formula, case, method, remark, relative enthalpy at 298 K (vs. separated reactants) [kJ/mol]
pre-reaction complex of the gas-phase oxidative addition MoBr4 + H2O → MoH(OH)Br4, triplet, PBE0-D3(BJ)//ωB97X-D3(BJ), not checked against measurements, -53.8
exit-channel complex of the gas-phase WO2Cl2 + AlH(CH3)2 → WH(O)2Cl + Al(CH3)2Cl ligand exchange, singlet, PW6B95-D3(BJ)//ωB97X-D3(BJ), not checked against measurements, -163.6
MoI4···HN(CH3)2 reactant complex on the gas-phase protonolysis pathway to Mo(N(CH3)2)I3 + HI, triplet, PW6B95-D3(BJ)//ωB97X-D3(BJ), not checked against measurements, -93.1
product complex of the gas-phase protolysis Sn(N(CH3)2)4 + N2H4 → Sn(N(CH3)2)3(NH2NH) + HN(CH3)2, singlet, ωB97M-V//ωB97X-D3(BJ), not checked against measurements, -45.6
entrance-channel complex of the gas-phase Rh(CH2CHCH2)3 + Zn(C2H5)2 → Rh(CH2CHCH2)2(C2H5) + Zn(CH2CHCH2)(C2H5) exchange reaction, singlet, ωB97M-V//ωB97X-D3(BJ), not checked against measurements, -20.2
exit-channel complex of the gas-phase Hf(CH3O)4 + SiH2Cl2 → Hf(CH3O)3Cl + SiH2ClOCH3 ligand exchange, singlet, ωB97M-V//ωB97X-D3(BJ), not checked against measurements, -132.6
MoI4···CH3CH(CH3)OH reactant complex on the gas-phase protonolysis pathway to Mo(CH3CH(CH3)O)I3 + HI, triplet, PBE0-D3(BJ)//ωB97X-D3(BJ), not checked against measurements, -62.8
entrance-channel complex of the gas-phase TaBr5 + SiH2I2 → TaBr4I + SiH2BrI exchange reaction, singlet, ωB97M-V//ωB97X-D3(BJ), not checked against measurements, -19.6
reactant complex of the gas-phase ligand exchange In(CH3)3 + Si(CH3)3(N(CH3)2) → In(N(CH3)2)(CH3)2 + Si(CH3)4, singlet, PBE0-D3(BJ)//ωB97X-D3(BJ), not checked against measurements, -62.9
exit-channel complex of the gas-phase TaH2(CH3O)3 + AlH3 → TaH3(CH3O)2 + AlH2(CH3O) ligand exchange, singlet, PW6B95-D3(BJ)//ωB97X-D3(BJ), not checked against measurements, -166.8
intermediate minimum on the potential energy surface for the gas-phase ligand exchange TaHF4 + BH3 → TaH2F3 + BH2F, "singlet, with both the old and the new bonds", r2SCAN-D4//ωB97X-D3(BJ), not checked against measurements, -67.7
intermediate minimum on the potential energy surface for the gas-phase ligand exchange ReF6 + BCl3 → ReClF5 + BCl2F, "doublet, with both the old and the new bonds", r2SCAN-D4//ωB97X-D3(BJ), not checked against measurements; strong spin-orbit coupling is left out, 45.2